First-principles data

## SrCoRuGe2 (space group I-4m2)
MACE-MPA-0 (machine-learned potential) results
bulk modulus: 77 GPa

## RbVOBr2Cl2 (space group C2)
PBEsol results
bulk modulus: 7 GPa

## Sr2Mg2SeS3 (space group Pmm2)
PET-OMat-S (machine-learned potential) results
bulk modulus: 50 GPa

## CoPdNi2 (space group P4/mmm)
HISS results
remark: doubtful: it relaxed to a cell whose proportions differ from the given one's by over 8%
bulk modulus: 130 GPa

## Sr4SeS3 (space group Pm-3m)
PBEsol results
bulk modulus: 51 GPa

## NiCuGe (space group Amm2)
SevenNet-l3i5 (machine-learned potential) results
bulk modulus: 111 GPa

## Mg3HgO4 (space group Pmmm)
PBEsol results
bulk modulus: 148 GPa

## ZrPd (space group P4/nmm)
PET-OMat-S (machine-learned potential) results
bulk modulus: 111 GPa

## AuInSn (space group F-43m)
LDA results
bulk modulus: 84 GPa

## Ta7Ir (space group Pm-3)
PET-MAD-S 1.6 (machine-learned potential) results
bulk modulus: 173 GPa

## Y3SbBi2 (space group P-3m1)
MACE-MPA-0 (machine-learned potential) results
bulk modulus: 54 GPa

## Nb2IrRh (space group P4/mmm)
PBEsol results
bulk modulus: 261 GPa

## AgAuSn (space group I4mm)
PBEsol results
bulk modulus: 101 GPa

## BaSr4N2S2 (space group C2/m)
PBEsol results
bulk modulus: 51 GPa

## BaSrH3I (space group C2/m)
PET-OMat-S (machine-learned potential) results
bulk modulus: 29 GPa

## MgHg2ZnSeTe3 (space group Cm)
PBEsol results
bulk modulus: 43 GPa